Calculated properties

Formula, Case, Method, Remark, Result
In₂O₃ in the amorphous state, "O atom (bonded to 4 In at 2.10 to 2.24 Å), quenched structure 2, no defects", r2SCAN with semicore states, such values missed their lab check; a learned potential made the glass, ¹⁷O quadrupolar coupling constant C_Q -2.59 MHz
InGaZnO₄ in the amorphous state, "O atom (bonded to 2 Ga and 1 Zn at 1.85 to 1.98 Å), quenched structure 1, no defects", r2SCAN meta-GGA, such values missed their lab check; a learned potential made the glass, ¹⁷O quadrupolar coupling constant C_Q 5.23 MHz; electric-field-gradient (EFG) asymmetry η 0.43
amorphous In-Zn-O with In:Zn = 2:1, "O atom (bonded to 1 In and 3 Zn; 2.92 Å from the defect) at an O vacancy holding one H (charge +1; as H on metal; the missing O was bonded to 2 In and 2 Zn; nearest metals In at 2.1 Å, Zn at 2.2 Å, Zn at 2.6 Å, In at 2.6 Å and Zn at 3.3 Å)", LAK on r2SCAN geometries, such values missed their lab check; a learned potential made the glass, ¹⁷O quadrupolar coupling constant C_Q -1.61 MHz
amorphous In-Ga-O with In:Ga = 1:1, "O atom (bonded to 2 In and 1 Ga; 2.86 Å from the defect) at an O vacancy holding two H (charge 0; as two H on metals; the missing O was bonded to 1 In and 2 Ga; nearest metals Ga at 1.9 Å, Ga at 2.0 Å, In at 2.2 Å, In at 3.2 Å and Ga at 3.2 Å)", HSE06 on r2SCAN geometries, such values missed their lab check; a learned potential made the glass, ¹⁷O quadrupolar coupling constant C_Q 5.40 MHz